Computed values

| Formula | Symmetry | Case | Method | Result |
|---|---|---|---|---|
| ScRh₆As₄ | #187 | - | rev-vdW-DF2 | DOS near E_F (about ±0.4 eV) 0.555 states/eV per atom |
| Sc₂FeC₂ | #12 | Mn(Fe) defect, 1 in 6 | DFT (PBEsol) | DOS near E_F (about ±0.4 eV) 0.599 states/eV per atom; near-E_F spin polarization 7.56 %; total spin magnetic moment of the cell 2.493 μ_B; maximum atom-resolved spin moment 0.578 μ_B |
| NbW₃Mo₂ | #123 | neutral V(W) defect (next to 4 Mo and 4 W), 24-atom cell | HISS | DOS near E_F (about ±0.4 eV) 0.454 states/eV per atom |
| TaPt3Se6Te2 | P3m1 | - | rVV10 | DOS near E_F (about ±0.4 eV) 0.453 states/eV per atom |
| La₂PdCu₃Al₄ | #115 | - | r²SCAN+SOC | DOS near E_F (about ±0.4 eV) 0.614 states/eV per atom |
| Y₃ScO | #221 | - | DFT (LDA) | DOS near E_F (about ±0.4 eV) 1.185 states/eV per atom |
| D019 Ti3In | P63/mmc | Pt substituting for In, 1 in 6 | DFT (PBEsol) | DOS near E_F (about ±0.4 eV) 1.303 states/eV per atom |
| Zr₁₀Ga₃Bi₃ | #189 | neutral V(Zr) defect (next to 2 Bi, 3 Ga and 10 Zr), 32-atom cell | r²SCAN+SOC | DOS near E_F (about ±0.4 eV) 0.609 states/eV per atom |
| RbCoO₆I | #149 | neutral Hᵢ defect, 27-atom cell | r²SCAN+rVV10 | DOS near E_F (about ±0.4 eV) 0.210 states/eV per atom; near-E_F spin polarization -38.10 %; total spin magnetic moment of the cell 1.991 μ_B; maximum atom-resolved spin moment 0.764 μ_B |
| Zr6CN | P-31c | B substituting for N, 1 in 4 | SG4 | DOS near E_F (about ±0.4 eV) 0.959 states/eV per atom |
| CrPdAg2 | P4/mmm | - | DFT (LDA) | DOS near E_F (about ±0.4 eV) 0.643 states/eV per atom; near-E_F spin polarization 73.35 %; maximum atom-resolved spin moment 3.662 μ_B |
| Ti₂Rh₄Ni₂B | #139 | - | hybrid DFT (HSE06) | DOS near E_F (about ±0.4 eV) 0.446 states/eV per atom |